Calculated properties

When a near-interface Si dangling bond backed by three Si, Al2O3 on Si(001) (0.9 Å into the Si from interface 1, the upper (001) face of Si against Al2O3, total charge 0, reaction: Si• + HF → Si-F + H) is calculated with HISS (remark: one path at one site in one model; the start was held apart, and is no minimum; the released atom ends up bonded, not free; the path dips below its start; not checked against measurements), the reaction energy (final less initial state) is 0.14 eV.
We ran RPBE on a Ga DB backed by three N atoms near the interface of SiO2 with the polar faces of Al0.25Ga0.75N (0.6 Å into the Al0.25Ga0.75N from interface 1, the metal face, (0001), of Al0.25Ga0.75N against SiO2, total charge 0, reaction: among the atoms of Ga• + HF, a step that breaks O-H and forms O-H) (remark: one path at one site in one model; the reactants have a lower arrangement; not checked against measurements) and found that its reaction energy (final less initial state) is 0.55 eV.
When a Si dangling bond backed by two O and one Si near the SiO2/Si(001) interface (model 2) (0.9 Å into the amorphous SiO2 from interface 1, total charge 0, reaction: Si-H → bare Si + H in a nearby bond) is calculated with DFT (r2SCAN) (remark: one path at one site in one model; the same calculation in HSE06 missed its lab check), the reaction energy (final less initial state) is 2.62 eV.
We ran hybrid DFT (HSE06) on a Ga DB backed by three N atoms near the interface of Si3N4 with the polar faces of GaN (0.6 Å into the GaN from interface 1, the Ga face, (0001), of GaN against Si3N4, total charge 0, reaction: Ga-H → bare Ga + H on a nearby anion) (remark: one path at one site in one model; not checked against measurements) and found that its reaction energy (final less initial state) is 1.27 eV.
When a regular Si-O bond near the interface of amorphous La2O3 on amorphous SiO2 (2.7 Å into the amorphous SiO2 from interface 1, total charge 0, reaction: Si-O + a free H atom → Si• + H-O) is calculated with r2SCAN+rVV10 (remark: one path at one site in one model; an end point may not be fully relaxed; may include a change elsewhere in the stack; the path dips below its start; not checked against measurements), the reaction energy (final less initial state) is -0.17 eV.
We ran RPBE on an O vacancy in the near-interface region of crystalline monoclinic HfO2(001) on amorphous SiO2 (1.5 Å into the monoclinic HfO2 from interface 1, total charge 0, reaction: the O vacancy + H2 → 2 H on its cations) (remark: one path at one site in one model; the H2 is bound to the site; the start was held apart, and is no minimum; not checked against measurements) and found that its reaction energy (final less initial state) is -1.28 eV.
When near-interface oxygen vacancy in a-Al2O3/a-InGaZnO4 (1.6 Å into the amorphous InGaZnO4 from interface 2, total charge +2, reaction: H in the O vacancy + H on a nearby anion → the vacancy + H2) is calculated with HISS (remark: one path at one site in one model; the reactants have a lower arrangement; the products have a lower arrangement; not checked against measurements), the reaction energy (final less initial state) is 1.13 eV.
When a regular Hf-O bond near the interface of amorphous HfO2 on amorphous InGa3Zn2O8 (3.0 Å into the amorphous HfO2 from interface 1, total charge 0, reaction: among the atoms of Hf-O + HF, a step that breaks O-Hf, O-H, O-Hf, O-Hf, Hf-O, Hf-O and Hf-F and forms Zn-O, O-Hf, O-Hf, O-Hf, O-Hf, O-Hf, O-H, Hf-F, Hf-O, Hf-F and Hf-O) is calculated with r2SCAN+rVV10 (remark: one path at one site in one model; may include a change elsewhere in the stack; not checked against measurements), the reaction energy (final less initial state) is 0.03 eV.